First-principles data

AgAlS₄Sb (space group #74)
functional: r2SCAN
number of electrons in occupied 4d states per Ag atom: 9.8
centroid of the occupied Ag 4d PDOS (EF = 0): -3.61 eV
number of electrons in occupied 3p states per Al atom: 1.7
number of electrons in occupied 5s states per Sb atom: 1.7
centroid of the occupied Sb 5s PDOS (EF = 0): -9.11 eV
number of electrons in occupied 5p states per Sb atom: 2.3

Au₃C₆CdKN₆ (space group #149)
functional: r2SCAN
number of electrons in occupied 3p states per K atom: 6.0
occupied K 3p band center relative to the valence band maximum: -12.40 eV
number of electrons in occupied 4d states per Cd atom: 9.9
occupied Cd 4d band center relative to the valence band maximum: -7.05 eV
number of electrons in occupied 5d states per Au atom: 9.5
occupied Au 5d band center relative to the valence band maximum: -2.69 eV

MnV4O12 (space group P1)
functional: r2SCAN+U
number of electrons in occupied 3d states per Mn atom: 4.8
occupied Mn 3d band center relative to the valence band maximum: -3.77 eV
number of electrons in occupied 3d states per V atom: 2.8
occupied V 3d band center relative to the valence band maximum: -3.44 eV
number of electrons in occupied 2p states per O atom: 4.7
occupied O 2p band center relative to the valence band maximum: -2.60 eV

CeCmBr6 (space group Amm2)
functional: r2SCAN+rVV10
number of electrons in occupied 5d states per Ce atom: 1.6
number of electrons in occupied 4f states per Ce atom: 1.2
occupied Ce 4f band center relative to the valence band maximum: -0.25 eV
number of electrons in occupied 6d states per curium atom: 1.7
number of electrons in occupied 5f states per curium atom: 7.1
occupied Cm 5f band center relative to the VBM: -3.62 eV

AuPd₆Sn₂ (space group #12)
functional: r2SCAN
number of electrons in occupied 4d states per Pd atom: 9.4
centroid of the occupied Pd 4d PDOS (EF = 0): -2.80 eV
number of electrons in occupied 5d states per Au atom: 9.7
centroid of the occupied Au 5d PDOS (EF = 0): -4.54 eV
number of electrons in occupied 5s states per Sn atom: 1.4
centroid of the occupied Sn 5s PDOS (EF = 0): -8.17 eV

Ti3Se4 (space group P63/m)
functional: r2SCAN
number of electrons in occupied 3d states per Ti atom: 2.9
centroid of the occupied Ti 3d PDOS (EF = 0): -2.38 eV
number of electrons in occupied 4p states per Se atom: 4.6
centroid of the occupied Se 4p PDOS (EF = 0): -3.97 eV

InLaS₃ (space group #62)
functional: r2SCAN
number of electrons in occupied 5d states per La atom: 1.7
number of electrons in occupied 4f states per La atom: 0.2
occupied La 4f band center relative to the valence band maximum: -1.79 eV
number of electrons in occupied 5s states per In atom: 0.9
occupied In 5s band center relative to the valence band maximum: -6.35 eV
number of electrons in occupied 5p states per In atom: 1.6

Bi₁₂O₂₀Zn (space group #197)
functional: r2SCAN
number of electrons in occupied 6s states per Bi atom: 1.7
centroid of the occupied Bi 6s PDOS (EF = 0): -8.17 eV
number of electrons in occupied 6p states per Bi atom: 1.4
centroid of the occupied Bi 6p PDOS (EF = 0): -3.41 eV
number of electrons in occupied 3d states per Zn atom: 9.9
centroid of the occupied Zn 3d PDOS (EF = 0): -4.48 eV

PbMnO3 (space group P2/c)
functional: r2SCAN+U+rVV10
number of electrons in occupied 6s states per Pb atom: 1.7
centroid of the occupied Pb 6s PDOS (EF = 0): -5.94 eV
number of electrons in occupied 6p states per Pb atom: 1.1
centroid of the occupied Pb 6p PDOS (EF = 0): -2.60 eV
number of electrons in occupied 3d states per Mn atom: 4.8
centroid of the occupied Mn 3d PDOS (EF = 0): -6.03 eV

Ba6Bi2SbI3 (space group C2/m)
functional: r2SCAN+rVV10
number of electrons in occupied 5s states per Sb atom: 1.8
occupied Sb 5s band center relative to the valence band maximum: -7.35 eV
number of electrons in occupied 5p states per Sb atom: 5.0
occupied Sb 5p band center relative to the valence band maximum: -0.55 eV
number of electrons in occupied 5p states per I atom: 5.7
occupied I 5p band center relative to the valence band maximum: -3.82 eV

rhombohedral bismuth (space group #166)
functional: r2SCAN+rVV10
number of electrons in occupied 6s states per Bi atom: 1.9
centroid of the occupied Bi 6s PDOS (EF = 0): -10.83 eV
number of electrons in occupied 6p states per Bi atom: 3.1
centroid of the occupied Bi 6p PDOS (EF = 0): -2.58 eV

Ga₂MnNiPt₂Ti₂ (space group #115)
functional: r2SCAN
number of electrons in occupied 5d states per Pt atom: 8.9
centroid of the occupied Pt 5d PDOS (EF = 0): -4.50 eV
number of electrons in occupied 4s states per Ga atom: 1.2
centroid of the occupied Ga 4s PDOS (EF = 0): -7.71 eV
number of electrons in occupied 4p states per Ga atom: 2.7
centroid of the occupied Ga 4p PDOS (EF = 0): -3.91 eV

C₃H₁₄FGe₂InN₂O₇ (space group #2)
functional: r2SCAN+rVV10
number of electrons in occupied 5p states per In atom: 0.8
occupied In 5p band center relative to the valence band maximum: -2.73 eV
number of electrons in occupied 4s states per Ge atom: 0.5
occupied Ge 4s band center relative to the valence band maximum: -7.18 eV
number of electrons in occupied 4p states per Ge atom: 1.0
occupied Ge 4p band center relative to the valence band maximum: -3.98 eV

CuNTi₂ (space group #63)
functional: r2SCAN
number of electrons in occupied 3d states per Ti atom: 2.8
centroid of the occupied Ti 3d PDOS (EF = 0): -2.50 eV
number of electrons in occupied 3d states per Cu atom: 9.7
centroid of the occupied Cu 3d PDOS (EF = 0): -3.29 eV
number of electrons in occupied 2p states per N atom: 4.1
centroid of the occupied N 2p PDOS (EF = 0): -5.58 eV

Sr₂Te₆Y₃ (space group #12)
functional: r2SCAN+rVV10
number of electrons in occupied 4d states per Y atom: 2.0
number of electrons in occupied 5s states per Te atom: 1.7
centroid of the occupied Te 5s PDOS (EF = 0): -12.08 eV
number of electrons in occupied 5p states per Te atom: 4.9
centroid of the occupied Te 5p PDOS (EF = 0): -3.68 eV

Y2Rh2Au (space group P4/mbm)
functional: r2SCAN
number of electrons in occupied 4d states per Y atom: 1.9
centroid of the occupied Y 4d PDOS (EF = 0): -2.79 eV
number of electrons in occupied 4d states per Rh atom: 8.5
centroid of the occupied Rh 4d PDOS (EF = 0): -2.39 eV
number of electrons in occupied 5d states per Au atom: 9.6
centroid of the occupied Au 5d PDOS (EF = 0): -4.84 eV

Ca3LaPt4 (space group P4/mmm)
functional: r2SCAN
number of electrons in occupied 5d states per La atom: 2.3
centroid of the occupied La 5d PDOS (EF = 0): -3.17 eV
number of electrons in occupied 4f states per La atom: 0.2
centroid of the occupied La 4f PDOS (EF = 0): -2.59 eV
number of electrons in occupied 5d states per Pt atom: 9.3
centroid of the occupied Pt 5d PDOS (EF = 0): -2.89 eV

As₂SbSc₆Se₃ (space group #12)
functional: r2SCAN
number of electrons in occupied 3d states per Sc atom: 1.9
centroid of the occupied Sc 3d PDOS (EF = 0): -3.16 eV
number of electrons in occupied 5s states per Sb atom: 1.6
centroid of the occupied Sb 5s PDOS (EF = 0): -10.12 eV
number of electrons in occupied 5p states per Sb atom: 4.0
centroid of the occupied Sb 5p PDOS (EF = 0): -3.08 eV

Ag₈Ga₃In₂ (space group #10)
functional: r2SCAN
number of electrons in occupied 4s states per Ga atom: 1.3
centroid of the occupied Ga 4s PDOS (EF = 0): -6.13 eV
number of electrons in occupied 4p states per Ga atom: 2.3
centroid of the occupied Ga 4p PDOS (EF = 0): -3.68 eV

Ba₄FeNbO₈ (space group #14)
functional: r2SCAN+U
number of electrons in occupied 5p states per Ba atom: 5.9
occupied Ba 5p band center relative to the valence band maximum: -11.08 eV
number of electrons in occupied 3d states per Fe atom: 5.8
occupied Fe 3d band center relative to the valence band maximum: -4.73 eV
number of electrons in occupied 4d states per Nb atom: 2.6
occupied Nb 4d band center relative to the valence band maximum: -3.72 eV

Bi₄CaIn (space group #63)
functional: r2SCAN+rVV10
number of electrons in occupied 5s states per In atom: 1.6
centroid of the occupied In 5s PDOS (EF = 0): -4.74 eV
number of electrons in occupied 5p states per In atom: 1.9
number of electrons in occupied 6s states per Bi atom: 1.8
centroid of the occupied Bi 6s PDOS (EF = 0): -10.85 eV
number of electrons in occupied 6p states per Bi atom: 3.3

CsH₄NO (space group #12)
functional: r2SCAN+rVV10
number of electrons in occupied 5p states per Cs atom: 5.9
occupied Cs 5p band center relative to the valence band maximum: -6.96 eV
number of electrons in occupied 2p states per O atom: 5.2
occupied O 2p band center relative to the valence band maximum: -1.13 eV
number of electrons in occupied 2p states per N atom: 4.4
occupied N 2p band center relative to the valence band maximum: -3.80 eV

Al₃Ga₂SnSr₅ (space group #187)
functional: r2SCAN
number of electrons in occupied 4s states per Ga atom: 1.4
centroid of the occupied Ga 4s PDOS (EF = 0): -5.72 eV
number of electrons in occupied 4p states per Ga atom: 2.9
centroid of the occupied Ga 4p PDOS (EF = 0): -1.85 eV
number of electrons in occupied 3p states per Al atom: 2.5
centroid of the occupied Al 3p PDOS (EF = 0): -2.78 eV

RuTe₃Y₄ (space group #65)
functional: r2SCAN+rVV10
number of electrons in occupied 4d states per Y atom: 2.0
centroid of the occupied Y 4d PDOS (EF = 0): -2.78 eV
number of electrons in occupied 4d states per Ru atom: 7.6
centroid of the occupied Ru 4d PDOS (EF = 0): -1.92 eV
number of electrons in occupied 5s states per Te atom: 1.7
centroid of the occupied Te 5s PDOS (EF = 0): -12.20 eV

ClCo₂ISe₂ (space group #25)
functional: r2SCAN+rVV10
number of electrons in occupied 3p states per Cl atom: 5.5
centroid of the occupied Cl 3p PDOS (EF = 0): -3.69 eV

B₂La₃N₃Rh₂ (space group #139)
functional: r2SCAN
number of electrons in occupied 2p states per B atom: 2.0
centroid of the occupied B 2p PDOS (EF = 0): -4.57 eV
number of electrons in occupied 2p states per N atom: 4.0
centroid of the occupied N 2p PDOS (EF = 0): -3.28 eV

RbSnTe₃Y (space group #11)
functional: r2SCAN+rVV10
number of electrons in occupied 4p states per Rb atom: 6.0
occupied Rb 4p band center relative to the valence band maximum: -11.60 eV
number of electrons in occupied 4d states per Y atom: 1.8
number of electrons in occupied 5s states per Sn atom: 1.7
occupied Sn 5s band center relative to the valence band maximum: -6.52 eV
number of electrons in occupied 5p states per Sn atom: 2.2

Ag₂Ca₅ (space group #15)
functional: r2SCAN
number of electrons in occupied 4d states per Ag atom: 9.9
centroid of the occupied Ag 4d PDOS (EF = 0): -5.17 eV

AgO₁₄P₄V₂ (space group #2)
functional: r2SCAN+U
number of electrons in occupied 2p states per O atom: 5.0
occupied O 2p band center relative to the valence band maximum: -4.81 eV

BaTe₄Y₂ (space group #63)
functional: r2SCAN+rVV10
number of electrons in occupied 5p states per Ba atom: 6.0
occupied Ba 5p band center relative to the valence band maximum: -13.13 eV
number of electrons in occupied 4d states per Y atom: 1.8
number of electrons in occupied 5s states per Te atom: 1.7
occupied Te 5s band center relative to the valence band maximum: -10.38 eV
number of electrons in occupied 5p states per Te atom: 4.8

LaTeO4F (space group C2/m)
functional: r2SCAN
number of electrons in occupied 5d states per La atom: 1.0
occupied La 5d band center relative to the valence band maximum: -2.29 eV
number of electrons in occupied 4f states per La atom: 0.2
occupied La 4f band center relative to the valence band maximum: -1.39 eV
number of electrons in occupied 5s states per Te atom: 0.7
occupied Te 5s band center relative to the valence band maximum: -7.68 eV

InPt₅Sc₆ (space group #65)
functional: r2SCAN
number of electrons in occupied 3d states per Sc atom: 1.8
centroid of the occupied Sc 3d PDOS (EF = 0): -2.73 eV
number of electrons in occupied 5d states per Pt atom: 9.0
centroid of the occupied Pt 5d PDOS (EF = 0): -3.71 eV
number of electrons in occupied 5s states per In atom: 1.2
centroid of the occupied In 5s PDOS (EF = 0): -6.34 eV